Calculated properties

Compound	Space group	Theory	Result
La₄Ir₆O₁₉ (lanthanum iridium oxide)	I23	r2SCAN shifted to the HSE06 gap	refractive index at long wavelengths 3.61; electronic permittivity 13.0; refractive index at 589 nm 1.81; onset of direct absorption at 1 per μm 0.74 eV; computed onset above band gap 0.00 eV; onset of direct absorption at 10 per μm 0.78 eV
Li2CuNiF6	P21/c	r2SCAN+U shifted to the HSE06 gap	refractive index at long wavelengths 1.49; electronic permittivity 2.23; refractive index at 589 nm 1.50; birefringence at long wavelengths 0.048; birefringence at 589 nm 0.053; Abbe number 66
IrPTe	P213	r2SCAN shifted to the HSE06 gap	refractive index at long wavelengths 3.84; electronic permittivity 14.7; refractive index at 589 nm 4.52; onset of direct absorption at 1 per μm 2.26 eV; computed onset above band gap 0.71 eV; onset of direct absorption at 10 per μm 2.63 eV
BaSrCrO₄ (barium strontium chromium oxide)	P2₁/m	r2SCAN+U shifted to the HSE06 gap	refractive index at long wavelengths 1.87; electronic permittivity 3.49; refractive index at 589 nm 1.91; birefringence at long wavelengths 0.075; birefringence at 589 nm 0.084; Abbe number 28
Sc3IrO6	R-3	r2SCAN shifted to the HSE06 gap	refractive index at long wavelengths 2.14; electronic permittivity 4.59; refractive index at 589 nm 2.20; birefringence at long wavelengths 0.000; birefringence at 589 nm 0.003; Abbe number 28
ZnSnF₆ (zinc tin fluoride)	R3̄	r2SCAN shifted to the HSE06 gap	refractive index at long wavelengths 1.47; electronic permittivity 2.15; refractive index at 589 nm 1.48; birefringence at long wavelengths 0.002; birefringence at 589 nm 0.002; Abbe number 80
K₂Cu(C₂O₄)₂·4H₂O	P2₁/c	r2SCAN+rVV10 shifted to the HSE06 gap	refractive index at long wavelengths 1.57; electronic permittivity 2.45; refractive index at 589 nm 1.58; birefringence at long wavelengths 0.199; birefringence at 589 nm 0.218; Abbe number 45
TlAg₂AuF₈ (thallium silver gold fluoride)	P1̄	r2SCAN shifted to the HSE06 gap	refractive index at long wavelengths 1.89; electronic permittivity 3.57; refractive index at 589 nm 2.05; birefringence at long wavelengths 0.279; birefringence at 589 nm 0.428; onset of direct absorption at 1 per μm 2.56 eV
Ra₂PbCeO₆ (radium lead cerium oxide)	R3̄	r2SCAN shifted to the HSE06 gap	refractive index at long wavelengths 2.13; electronic permittivity 4.56; refractive index at 589 nm 2.21; birefringence at long wavelengths 0.006; birefringence at 589 nm 0.006; Abbe number 20
Fr₂NaYbF₆ (francium sodium ytterbium fluoride)	Fm3̄m	r2SCAN shifted to the HSE06 gap	refractive index at long wavelengths 1.46; electronic permittivity 2.12; refractive index at 589 nm 1.46; Abbe number 150; onset of direct absorption at 1 per μm 8.55 eV; computed onset above band gap 1.96 eV
C8H12NO5PS2	P21/m	r2SCAN+rVV10 shifted to the HSE06 gap	refractive index at long wavelengths 1.70; electronic permittivity 2.89; refractive index at 589 nm 1.73; birefringence at long wavelengths 0.239; birefringence at 589 nm 0.268; Abbe number 33
NaLiThS₃ (sodium lithium thorium sulfide)	P2₁/m	r2SCAN shifted to the HSE06 gap	refractive index at long wavelengths 2.24; electronic permittivity 5.01; refractive index at 589 nm 2.35; birefringence at long wavelengths 0.120; birefringence at 589 nm 0.140; Abbe number 15
RbCuThS₃ (rubidium copper thorium sulfide)	Cmcm	r2SCAN+rVV10 shifted to the HSE06 gap	refractive index at long wavelengths 2.29; electronic permittivity 5.25; refractive index at 589 nm 2.41; birefringence at long wavelengths 0.215; birefringence at 589 nm 0.270; Abbe number 14
Ge₂As₂O₇	P1̄	r2SCAN shifted to the HSE06 gap	refractive index at long wavelengths 1.74; electronic permittivity 3.03; refractive index at 589 nm 1.77; birefringence at long wavelengths 0.035; birefringence at 589 nm 0.038; Abbe number 36
ordered Hf₀.₅Zr₀.₅S₃	Pm	r2SCAN+rVV10 shifted to the HSE06 gap	refractive index at long wavelengths 2.71; electronic permittivity 7.34; refractive index at 589 nm 2.96; birefringence at long wavelengths 0.243; birefringence at 589 nm 0.369; onset of direct absorption at 1 per μm 2.31 eV
ordered Mg₀.₅Zn₀.₅Se₀.₅S₀.₅	R3m	r2SCAN shifted to the HSE06 gap	refractive index at long wavelengths 2.21; electronic permittivity 4.87; refractive index at 589 nm 2.31; birefringence at long wavelengths 0.041; birefringence at 589 nm 0.062; Abbe number 15
MgNiPdO₄ (magnesium nickel palladium oxide)	Imma	r2SCAN+U shifted to the HSE06 gap	refractive index at long wavelengths 2.35; electronic permittivity 5.52; refractive index at 589 nm 2.55; birefringence at long wavelengths 0.168; birefringence at 589 nm 0.218; onset of direct absorption at 1 per μm 2.14 eV
C₁₄H₁₂ClNO	Pc	r2SCAN+rVV10 shifted to the HSE06 gap	refractive index at long wavelengths 1.90; electronic permittivity 3.59; refractive index at 589 nm 2.00; birefringence at long wavelengths 0.600; birefringence at 589 nm 0.773; Abbe number 9.2
UFeH₆ (uranium iron hydride)	C2/m	r2SCAN shifted to the HSE06 gap	refractive index at long wavelengths 2.80; electronic permittivity 7.84; refractive index at 589 nm 3.03; birefringence at long wavelengths 0.138; birefringence at 589 nm 0.170; onset of direct absorption at 1 per μm 2.47 eV
Na₂Fe₂OSe₂	I4/mmm	r2SCAN shifted to the HSE06 gap	refractive index at long wavelengths 2.25; electronic permittivity 5.06; refractive index at 589 nm 2.36; birefringence at long wavelengths 0.105; birefringence at 589 nm 0.149; Abbe number 14
NaCrSnSe₄ (sodium chromium tin selenide)	Pm	r2SCAN+rVV10 shifted to the HSE06 gap	refractive index at long wavelengths 2.81; electronic permittivity 7.90; refractive index at 589 nm 3.25; birefringence at long wavelengths 0.400; birefringence at 589 nm 0.498; onset of direct absorption at 1 per μm 1.67 eV
Tl₂Cu₂ZrS₄ (thallium copper zirconium sulfide)	C2/m	r2SCAN shifted to the HSE06 gap	refractive index at long wavelengths 3.06; electronic permittivity 9.39; refractive index at 589 nm 3.56; birefringence at long wavelengths 0.284; birefringence at 589 nm 0.622; onset of direct absorption at 1 per μm 1.15 eV
perovskite LaZrO₂N	-	r2SCAN shifted to the HSE06 gap	refractive index at long wavelengths 2.40; electronic permittivity 5.74; refractive index at 589 nm 2.50; birefringence at long wavelengths 0.188; birefringence at 589 nm 0.238; Abbe number 16
KCuIF	P3m1	r2SCAN+rVV10 shifted to the HSE06 gap	refractive index at long wavelengths 1.90; electronic permittivity 3.62; refractive index at 589 nm 1.97; birefringence at long wavelengths 0.247; birefringence at 589 nm 0.299; Abbe number 17